Calculated properties

formula	symmetry	method	remark	result
ordered Ga0.25Al1.75O3	R-3, #148	r2SCAN meta-GGA	-	VBM shift per unit temperature at 300 K excluding lattice expansion 0.29 meV/K; fixed-lattice zero-point renormalisation of the valence band edge 428 meV; phonon-induced shift of the valence band top at T = 300 K in a fixed cell 464 meV
CdHg2MgS4	I-42m, #121	r2SCAN meta-GGA	-	VBM shift per unit temperature at 300 K excluding lattice expansion 0.13 meV/K; fixed-lattice zero-point renormalisation of the valence band edge 52 meV; phonon-induced shift of the valence band top at T = 300 K in a fixed cell 74 meV
zircon-type LuVO4	I41/amd	r2SCAN meta-GGA	-	temperature derivative of the conduction band minimum energy at 300 K without thermal expansion -0.21 meV/K; zero-point shift ΔE_CBM excluding lattice expansion -184 meV; electron–phonon renormalisation of the conduction band minimum at 300 K with fixed lattice parameters -218 meV
SnSe	P21/m, #11	r2SCAN meta-GGA	The slope is steeper than 3 meV/K, far beyond any that we have tested, so it's doubtful; By 300 K the gap moves by over half of itself, which is too much for a theory of second order	temperature derivative of the conduction band minimum energy at 300 K without thermal expansion -3.42 meV/K; zero-point shift ΔE_CBM excluding lattice expansion -160 meV; electron–phonon renormalisation of the conduction band minimum at 300 K with fixed lattice parameters -1054 meV
ZrSe3	P21/m, #11	r2SCAN meta-GGA	-	VBM shift per unit temperature at 300 K excluding lattice expansion 0.15 meV/K; fixed-lattice zero-point renormalisation of the valence band edge 26 meV; phonon-induced shift of the valence band top at T = 300 K in a fixed cell 58 meV
scheelite-type WBaO4	-	r2SCAN meta-GGA	-	VBM shift per unit temperature at 300 K excluding lattice expansion 0.76 meV/K; fixed-lattice zero-point renormalisation of the valence band edge 302 meV; phonon-induced shift of the valence band top at T = 300 K in a fixed cell 457 meV
InGeS3	P-31m, #162	r2SCAN meta-GGA	-	VBM shift per unit temperature at 300 K excluding lattice expansion 0.26 meV/K; fixed-lattice zero-point renormalisation of the valence band edge 86 meV; phonon-induced shift of the valence band top at T = 300 K in a fixed cell 136 meV
breyite (CaSiO3)	P-1	r2SCAN meta-GGA	-	temperature derivative of the conduction band minimum energy at 300 K without thermal expansion -0.39 meV/K; zero-point shift ΔE_CBM excluding lattice expansion -234 meV; electron–phonon renormalisation of the conduction band minimum at 300 K with fixed lattice parameters -296 meV